{"compound": "N vacancy decorated with 2 H atoms in the interfacial region of Al₂O₃ on GaN(0001)", "system": "distance from interface 1 1.5 Å, within GaN, (0001) Ga-face in contact with Al₂O₃", "method": "HISS", "remark": "one site in one model; not checked against measurements", "E_B (positive = exothermic binding) from 2 atomic H, same charge 0 on both sides of the reaction [eV]": 4.30, "E_B (positive = exothermic binding) from 2 atomic H, same charge -1 on both sides of the reaction [eV]": 4.31, "E_B (positive = exothermic binding) from 2 atomic H, same charge -2 on both sides of the reaction [eV]": 4.65, "energy to remove 2 H atoms to the free-atom limit, Fermi level at the bottom of the GaN conduction band [eV]": 4.31}
{"compound": "O vacancy with 2 added H atoms near the amorphous HfO₂/amorphous SiO₂ interface", "system": "2.0 Å deep in a-HfO₂, measured from interface 1", "method": "r²SCAN", "remark": "one site in one model; the defect moves or rebonds away from this site; a lower structure may be missing; not checked against measurements", "E_B (positive = exothermic binding) from 2 atomic H, same charge +2 on both sides of the reaction [eV]": 4.76, "binding energy of 2 H relative to free atoms (positive = bound), with the Fermi level at midgap of amorphous HfO₂ [eV]": 4.76}